Simulation summary

Mn₂K₃H₂Cl₅ (Immm) by r2SCANh -> calculated E_gap 4.06 eV